First-principles data

- isolated neutral Cl–Rb atom pair, lowest electronic state obtained, classical binary collision, repulsive part of the potential only, energy in the centre-of-mass frame: scalar-relativistic r²SCAN (remark: not checked against measurements) momentum-transfer cross section (at 100 eV) 4.23 Å², momentum-transfer cross section (at 300 eV) 2.45 Å², momentum-transfer cross section (at 1000 eV) 1.16 Å², momentum-transfer cross section (at 3000 eV) 0.553 Å²
- otherwise H-passivated Si(001)-(2×1) surface, band of the Si-Si stretch of SiH3 bonded to Si (one mode per cell) at the reacting site after the step Si2H6(g) → Si2H5* + H* (at the two atoms of one dimer (bare Si and bare Ge)), 2.4 nm² surface cell: r²SCAN+rVV10 (remark: not checked against measurements; this method's intensities are noisy on Si and Ge, and weak ones by twofold or more; the product may have lower forms) infrared intensity (per cell, field normal to the surface) 0.7 km/mol
- Cu substituting for one Si atom in the outermost atomic layer of Si-terminated NbSi2(10-12): RPBE on rescaled rev-vdW-DF2 geometries (remark: the same calculation in rev-vdW-DF2 missed its lab check on pure metals; metastable, as the impurity lies lower away from the site) substitution energy (Cu taken from solid Cu, Si returned to solid Si) 1.55 eV, segregation energy (from the like site 4.1 Å deep, negative if this site is favored) 0.07 eV
- the reaction Al(CH3CH(CH2)CH3)2F* → Al(CH3CH(CH2)CH3)2* + F* on Al-terminated γ-TiAl(110): RPBE//rev-vdW-DF2 activation barrier from the adsorbed reactant 0.52 eV, energy of the transition state relative to the gas-phase reactant 0.14 eV
- amorphous HfO2 with 6.7 OH/nm², reaction Hf(NMe2)4 → HfC8H24N4(H)* (in which the surface's O-H bond parts, with what it took from the surface in brackets; Hf(NMe2)4 = tetrakis(dimethylamido)hafnium) at a full inhibitor layer of ethanol (bound by EtOH + OH* → C2H5O* + H2O; 5.9 per nm²), less one molecule per cell,, 1.19 nm² supercell, gas pressure 10 Pa: transition-state theory on ωB97M-V//r²SCAN+rVV10 (remark: not checked against measurements; a product has no bond to the surface, and might desorb; one patch of a glass that a learned potential made; the product can fall back, so it assumes a further step that takes 1 s; with estimated vibrations) log10 of the net rate per site in s⁻¹, ignoring competing reactions (150 °C) -19.7, log10 of the net rate per site in s⁻¹, ignoring competing reactions (250 °C) -19.9, log10 of the net rate per site in s⁻¹, ignoring competing reactions (350 °C) -20.1
- Cl2/a-Al2O3 with 7.2 surface OH groups per nm², molecularly adsorbed at 0.90 per nm²: r²SCAN+rVV10 (remark: one small patch, and a learned potential made the glass; the surface is metastable, as it has a lower form) deformation energy of the surface 0.09 eV, deformation energy of the adsorbate 0.07 eV, interaction energy of the deformed adsorbate and surface -0.82 eV, nonlocal dispersion term of the adsorption energy -0.22 eV, zero-point energy change on adsorption 0.02 eV, highest harmonic wavenumber of the adsorbate 410 cm-1
- CH3/CoSi(100), Co/Si-terminated surface, supercell area of 1.17 nm²: RPBE//rev-vdW-DF2 (remark: not checked against measurements; the surface itself rearranges) mean adsorption energy per adsorbate (negative if bound) (11.1 per nm²) -0.90 eV, mean adsorption energy per adsorbate (negative if bound) (11.9 per nm²) -0.75 eV
- Al substituting for Hf at the 180° domain wall on (010) in ferroelectric orthorhombic (Pca2_1) Hf0.5Zr0.5O2, with the tetragonal pattern kept and the polar layers in register, cations ordered in planes that alternate along c, at +1% biaxial strain across the polar axis, charge -1, defect at (0, 0, 0) of the non-polar parent's cell, one defect per 53 Å² of wall: HSE06 on r²SCAN+rVV10 geometries (remark: not checked against measurements; uncorrected for its images' field, which can attract the wall) size of its energy difference between the two domains 0.001 eV
- isolated neutral Li–F atom pair, lowest electronic state obtained, classical binary collision, repulsive part of the potential only, energy in the centre-of-mass frame: scalar-relativistic ωB97M-V (remark: not checked against measurements) momentum-transfer cross section (at 100 eV) 0.959 Å², momentum-transfer cross section (at 300 eV) 0.392 Å², momentum-transfer cross section (at 1000 eV) 0.135 Å², momentum-transfer cross section (at 3000 eV) 0.0403 Å²
- sinoite (disilicon dinitride oxide), fluorine substitutional on oxygen next to a nitrogen vacancy, global-minimum configuration found for each charge state: r2SCAN (remark: not checked against measurements) lowest principal value of the elastic dipole (positive if it expands the crystal) (charge -2, Fermi level at the valence band top) -11.5 eV, middle principal value of the elastic dipole (positive if it expands the crystal) (charge -2, Fermi level at the valence band top) 3.3 eV, highest principal value of the elastic dipole (positive if it expands the crystal) (charge -2, Fermi level at the valence band top) 12.3 eV
- amorphous In-Ga mixed oxide with a molar In-to-Ga ratio of 1:2, Ga atom (neighbours O at 1.84, 1.94, 1.95 and 1.97 Å; nearest metal Ga at 2.68 Å; 1.86 Å from the defect) at an O vacancy (charge +1; the missing O was bonded to 3 Ga; nearest metals Ga at 1.6 Å, Ga at 1.9 Å, Ga at 2.2 Å, In at 3.2 Å and Ga at 3.7 Å): LAK on r²SCAN geometries (remark: not checked against measurements; a learned potential made the glass; the isotropic part lacks core polarization; this form is never the stable one in HSE06) isotropic ⁶⁹Ga hyperfine coupling 687 MHz, principal ⁶⁹Ga hyperfine value (smallest in size) 646 MHz, principal ⁶⁹Ga hyperfine value (middle in size) 647 MHz, principal ⁶⁹Ga hyperfine value (largest in size) 768 MHz
- Zr (space group P63/mmc), Sn on Zr's site at the I2 stacking fault on (0001): PBEsol on r²SCAN geometries (remark: not checked against measurements) segregation energy (on the site nearest the fault plane, negative if bound) -0.255 eV
- Si0.5Ge0.5(100)-(2×1), with one H on each dimer atom: HSE06 ΔSCF on r²SCAN+rVV10 geometries (remark: one random arrangement of the alloy) core-level Si 2p3/2 binding energy (interior line, about 4 Å deep, from the vacuum level, calibrated to one measured line) 104.00 eV
- the aqueous cleavage of the Si-N bond of SiH(OH)2-NHSiH3 (a cluster model of silicon nitride) by F⁻, 3 further explicit waters, etchant at 1 mol/L, associative path: ωB97M-V/SMD//B3LYP-D4 (remark: this method missed its lab check; ωB97M-V's Si-N barriers are far below those from measured etch rates) Gibbs energy barrier at 25 °C (largest rise from the reactants or any minimum reached first) 64.1 kJ/mol, log10 of the Eyring rate per bond in s⁻¹ (25 °C, 1 mol/L of etchant) 1.6, log10 of the second-order Eyring rate constant per bond in L mol⁻¹ s⁻¹ (25 °C, dilute limit) 1.6
- wurtzite AlN with 8.33% Sc on the cation sublattice, unstressed single-domain crystal, disorder represented by a single Al44Sc4N48 quasirandom cell: HSE06 piezoelectric constant d33 7.6 pm/V, piezoelectric constant d31 -3.0 pm/V, piezoelectric constant d15 -2.6 pm/V, piezoelectric constant d33,f of a clamped film (along c) 5.41 pm/V
- Mo(N(CH3)2)4/Mo3Si(110) (Si-terminated): detailed balance with unit sticking on r²SCAN+rVV10//rev-vdW-DF2 (remark: the same calculation in rev-vdW-DF2 missed its lab check on binding energies; an adsorbed state has a lower form, perhaps behind a barrier) log10 of the desorption rate constant in s⁻¹ (200 °C) 3.9, log10 of the desorption rate constant in s⁻¹ (300 °C) 6.3, log10 of the desorption rate constant in s⁻¹ (400 °C) 7.9
- first transition state in the aqueous oxidation of the Si-As bond of Si(OH)3-AsH2 (a cluster model of arsenic-doped silicon) by HO2⁻, 3 further explicit waters, etchant at 1 mol/L, multistep oxidation; at this point: Si-O forms: B3LYP-D4/C-PCM Si-As distance (bond to the leaving group) 2.376 Å, magnitude of the imaginary frequency 106 cm-1, Si-O distance (forming bond) 2.433 Å, angle between the forming bond and the bond to the leaving group 78 degrees
- model structure 2 for the SiO2-on-Si(110) system, Si atom (bonded to 3 O at 1.61 to 1.65 Å and 1 Si at 2.35 Å; 1.1 Å into the amorphous SiO2 from the interface) in a stack: HSE06 (remark: one small model of the interface) intrinsic-atomic-orbital (IAO) charge of Si (ground state) 1.47 e
- gas-phase reaction Si(CH3)3(N(CH3)2) + B(OH)(OSiH3)2 → Si(CH3)3(OB(OSiH3)2) + HN(CH3)2, second reactant: a molecular model of boron's hydroxyl; surface modeled: silica: ωB97X-D3(BJ) reaction entropy at 298 K and 1 bar -11.7 J/(mol K), zero-point contribution to the reaction enthalpy 1.5 kJ/mol
- (0001) face of beta-Si3N4 carrying 6.0 NH2 sites and 6.0 NH sites per nm², band of the scissor of SiH2 bonded to I and N (one mode per cell) at the reacting site after the step N-H* + SiH2I2 → N-SiH2I* + HI, 1.5 nm² surface cell: PBEsol (remark: not checked against measurements; the product may have lower forms) infrared intensity (per cell, field normal to the surface) 4.3 km/mol
- isolated neutral Nb–Mo atom pair, energies in the center-of-mass system, collision at zero impact parameter, lowest state found: scalar-relativistic PBE0 (remark: not checked against measurements) distance of closest approach (at 1 eV) 1.634 Å, distance of closest approach (at 3 eV) 1.579 Å, distance of closest approach (at 10 eV) 1.472 Å, distance of closest approach (at 30 eV) 1.321 Å, distance of closest approach (at 100 eV) 1.110 Å, distance of closest approach (at 300 eV) 0.902 Å
- isolated neutral V–Ga atom pair, energetically lowest electronic state obtained: scalar-relativistic r²SCAN energy of the next electron configuration found above the lowest (0.8 Å apart) 0.58 eV, energy of the next electron configuration found above the lowest (0.9 Å apart) 0.01 eV, energy of the next electron configuration found above the lowest (1 Å apart) 0.51 eV, energy of the next electron configuration found above the lowest (1.1 Å apart) 0.83 eV, energy of the next electron configuration found above the lowest (1.2 Å apart) 0.67 eV, energy of the next electron configuration found above the lowest (1.3 Å apart) 0.28 eV
- an isolated pair of neutral P and Ni atoms, lowest electronic state found, relative to the separate atoms: scalar-relativistic CCSD(T) (remark: not checked against measurements; less sure, as one determinant describes the pair poorly) interaction energy (1.5 Å apart) 2.649 eV
- 2H-aluminum nitride, germanium substitutional on nitrogen, charge 0, spin 1/2, about C1 symmetry, nucleus: Al with 3 N at 1.85 to 1.88 Å and 1 Ge at 2.28 Å, 2.28 Å from the atom with the most spin: r²SCAN on HSE06 geometries (remark: the isotropic part lacks core polarization) isotropic ²⁷Al hyperfine coupling a 105 MHz, axial ²⁷Al hyperfine coupling b (A∥ = a + 2b) 17.4 MHz